Calculated properties

Compound, Symmetry, System, Theory, Remark, Surface formation energy [J m-2]
SiC₆As₂H₁₈Cl₄ (111̄), P2₁/c, -, r²SCAN+rVV10, -, 0.13
Ho₃AlC₃ (0001), P3m1, -, r²SCAN+D4, -, 0.45
In₃VO₆ (123̄2), R3̄, -, r²SCAN, -, 1.12
Cu₂In₂Te₃S (110), C2, -, r²SCAN+rVV10, may be polar, 0.62
Sc₂SnO₅ (110), C2/c, -, r²SCAN, -, 1.12
monoclinic silver antimony sulfide (312̄), C2/c, -, r²SCAN+rVV10, -, 0.45
Y₂Ni₂Al (112), Immm, spin-unpolarized, r²SCAN, -, 1.33
CaB₄S₇ (100), Pmn2₁, -, r²SCAN, -, 0.54
Sc₅O₇ (201̄), C2/m, -, r²SCAN+rVV10, -, 1.42
Cu₂MgGeSe₄ (101), I4̄, -, r²SCAN, -, 0.45
HgInGaS4, I-4, (100) surface, r²SCAN, -, 0.45
molybdenum nickel boride (Mo₂NiB₂), Immm, "(121) slab, spin-unpolarized", r²SCAN, -, 3.23
Ti₃MoIr₂ (0001), P3̄m1, -, r²SCAN, -, 2.87
BiP5, P21/m, (100) surface, r²SCAN+rVV10, -, 0.35
Cs₃TlBi₂ (121), Ibam, -, r²SCAN+rVV10, -, 0.25
Pd₅AlP (112), P4/mmm, -, r²SCAN, -, 1.48
Y2Co5B4, Fmmm, (011) surface, r²SCAN, -, 2.34
Bi31NiO32Se16, P4mm, (101) surface, r²SCAN, -, 0.50
SmAuCd (101̄1), P6̄2m, -, r²SCAN, -, 1.10
La₈ZrTi₇Sb₈O₄₈ (101̄0), P312, -, r²SCAN, may be polar, 1.57
Zn₂InPN₄ (010), Pmn2₁, -, r²SCAN, -, 1.21
Zr₂RuOs (211), Fm3̄m, -, r²SCAN, -, 2.58
Ca4Al2Si2O11, C2, (31-1) surface, r²SCAN, -, 1.27
Sr2Cu3O5, Cmmm, (131) surface, r²SCAN, may be polar, 1.06
Ag16ScGa15Se24S8, P1, (112) surface, r²SCAN, -, 0.52
SrBi2Nb2O9, Cmc21, (511) surface, r²SCAN, -, 0.92
AgScSe₂ (112̄0), R3m, -, r²SCAN, perhaps lowered by a distortion, 0.49
Mg2Rh, I4/mmm, (001) surface, r²SCAN, -, 0.56
Hf₃Se₄ (310), I4₁32, -, r²SCAN+rVV10, -, 0.51
Bi₃TeS₆ (301̄), P2₁/m, -, LDA, -, 0.34
Hf₂Ta₂Al₃ (112̄0), P6/mmm, -, r²SCAN, -, 2.15
Cu2Au, Cmcm, (010) surface, r²SCAN, -, 1.16